Crystal & Space group & Theory & G0W0 ionization potential of the most stable surface [eV] & Electron affinity χ at the G_0W_0 level [eV] \\
\hline
Na$_{2}$HgF$_{4}$(001) slab & I4$_{1}$/amd, #141 & band alignment in G0W0 (on r2SCAN's bands) & 8.81 & 2.99 \\